Q: What does ωB97M-V//r²SCAN+rVV10 with a CCSD(T) cluster correction give for the ligand transfer O* + POCl3 → O-POCl2* + Cl*, which hands Cl to a top Si atom (originally bonded to 4 O) on amorphous SiO$_{2}$ (1.4 free OH per nm²) (surface area of 1.45 nm² per cell) (remark: not checked against measurements; a lower path may exist; one patch of a glass that a learned potential made; the site is in a strained three-membered ring; the surface is metastable, as it has a lower form)?
A: The E$_{a}$ from the adsorbed state is 2.58 eV, the transition-state energy vs. reactants at infinite separation is 1.67 eV, the E$_{a}$,rev is 3.74 eV and the E$_{a}$,overall (largest rise from any state to a later one) is 2.58 eV.

Q: What does r²SCAN+rVV10 give for the reaction Ga-N-H* + SiH2I2 → Ga-N-SiH2I* + HI (next cycle's ligand exchange; following N-H* + GaMe3 → N-GaMe2* + CH4 and then N-GaMe2* + NH3 → N-GaMe(NH2)* + CH4 and then N-GaMe(NH2)* + NH3 → N-Ga(NH2)2* + CH4; the grafted Ga is bonded to one N and one NH2 of the surface) on β-Si$_{3}$N$_{4}$(0001) functionalized with 6.0 NH$_{2}$ and 6.0 NH per square nanometer (in-plane supercell area of 1.50 nm²) (remark: this method missed its lab check on barriers; a higher saddle may lie on the way)?
A: The activation energy E$_{a}$ measured from the adsorbed state is 1.45 eV, the relative energy of the TS (separated reactants = 0) is -0.22 eV, the reverse energy barrier starting from an intermediate is 1.46 eV and the overall barrier height including desorption, max(E$_{j}$ − E$_{i}$) over all states i and later states j is 1.51 eV.

Task: estimate the rev-vdW-DF2//r²SCAN+rVV10 result for the reaction AlCl3(g) + H* → AlCl2* + HCl(g) (exchange with a surface group; the molecule's Cl atom bonds to the surface group's H atom, and the rest of the molecule stays on the surface) at a surface N adatom on H-covered InN(0001) with a 2×2 N-adatom reconstruction (A = 1.30 nm² per surface cell) (remark: not checked against measurements; a lower path may exist; the saddle may be that of another motion).
Answer: E$_{a}$ from the adsorbed state 2.88 eV, saddle-point energy relative to the separated reactants 0.03 eV, reverse barrier from the adsorbed products 0.13 eV and energetic span δE, max(E$_{j}$ − E$_{i}$) with state j after state i, desorption included 3.12 eV

Task: estimate the ωB97M-V//r²SCAN+rVV10 result for the reaction O-H* + Fe(iPr-amd)2 → O-Fe(iPr-amd)* + HiPr-amd (first ligand exchange; iPr-amd = N,N'-diisopropylacetamidinato) on hydroxylated α-Al2O3(0001), with 15.3 bridging OH per nm² (1.37 nm² cell) (remark: r2SCAN+rVV10 missed its lab check on barriers; crowded by its periodic images).
Answer: E$_{a}$ from the adsorbed state 0.44 eV, saddle-point energy relative to the separated reactants -1.18 eV and reverse barrier from the adsorbed products 0.50 eV

Q: What does r²SCAN+rVV10 give for the reaction PH3(g) + CH3* → PH2* + CH4(g) (exchange with a surface group; the molecule's H atom bonds to the surface group's C atom, and the rest of the molecule stays on the surface) at a surface Ga atom on otherwise clean GaAs(111)A with the 2×2 reconstruction (neighbouring As site occupied by H, cell area 1.66 nm²) (remark: not checked against measurements)?
A: The E$_{a}$ from the adsorbed state is 1.11 eV, the saddle-point energy relative to the separated reactants is 0.46 eV and the reverse barrier from the adsorbed products is 1.40 eV.

Task: estimate the r²SCAN+rVV10 result for the reaction O-H* + Ti(OiPr)4 → O-Ti(OiPr)3* + iPrOH (first ligand exchange) on OH-covered wurtzite ZnO(0001) with 5.6 bridging OH groups per nm² (A = 1.08 nm² per surface cell) (remark: this method missed its lab check on barriers; crowded by its periodic images; the polar slab has an unscreened field).
Answer: E$_{a}$ from the adsorbed state 0.83 eV, saddle-point energy relative to the separated reactants -1.91 eV and reverse barrier from the adsorbed products 0.19 eV

Q: What does HSE06-D3(BJ)//r²SCAN+rVV10 give for the etch step (*Si)3Si• + IF5(g) → (*Si)3SiF + IF4(g) (the dangling bond taking F from IF5) on (111) surface of silicon with every outermost atom terminated by a single hydrogen atom (simulation cell of 1.15 nm²) (remark: this method missed its lab check on barriers; semilocal DFT tends to lower or remove radicals' barriers)?
A: The E$_{a}$ (from the adsorbed state) is 0.27 eV and the relative TS energy (separated reactants = 0) is -0.15 eV.

Task: estimate the rev-vdW-DF2//r²SCAN+rVV10 result for the reaction SiH4(g) + H* → SiH3* + H2(g) (exchange with a surface group; the molecule's Si atom gives one of its own H atoms to the leaving group, and takes the surface's) at a surface Si atom on H-covered 4H-SiC(0001) (0.98 nm² cell) (remark: not checked against measurements).
Answer: E$_{a}$ from the adsorbed state 2.25 eV, saddle-point energy relative to the separated reactants 2.11 eV and energetic span δE, max(E$_{j}$ − E$_{i}$) with state j after state i, desorption included 2.25 eV